HSE06 run on intermetallic LaCe₃Pt₁₆In₄ (P4̄3m) finished: electronic density of states near the Fermi level (within about 0.4 eV) = 0.554 states/eV per atom
r²SCAN run on intermetallic Ca₂AgGa₃Al₄ (P4̄m2), neutral Ag on the Ca site (Ag_Ca), cell size N_atoms = 30 finished: electronic density of states near the Fermi level (within about 0.4 eV) = 0.256 states/eV per atom
HISS run on lanthanum yttrium scandium selenide La₃Y₃ScSe₈ (R3̄m), neutral Sc on the La site (Sc_La), cell size N_atoms = 30 finished: electronic density of states near the Fermi level (within about 0.4 eV) = 0.405 states/eV per atom
PBEsol run on MgAuIn (F-43m) (remark: doubtful) finished: electronic density of states near the Fermi level (within about 0.4 eV) = 0.430 states/eV per atom
PBEsol+SOC run on zirconium silicide Zr₂Si (I4/mcm) finished: electronic density of states near the Fermi level (within about 0.4 eV) = 0.618 states/eV per atom
PBEsol run on sodium vanadium bromide Na₃VBr₆ (C2) finished: electronic density of states near the Fermi level (within about 0.4 eV) = 0.409 states/eV per atom, degree of spin polarisation around EF = 100 %, max. atomic spin moment ms = 1.888 Bohr magnetons
LDA run on OsOBr2 (Immm) finished: electronic density of states near the Fermi level (within about 0.4 eV) = 0.269 states/eV per atom
r2SCAN+rVV10 run on intermetallic Rh₃CoNi₁₂ (P4/mmm), Pt substitutional on Ni (Pt_Ni) (site 2 of 5), 8.33% Pt doping finished: electronic density of states near the Fermi level (within about 0.4 eV) = 1.078 states/eV per atom, degree of spin polarisation around EF = -64.58 %, total spin magnetic moment of the cell = 14.24 Bohr magnetons, max. atomic spin moment ms = 2.072 Bohr magnetons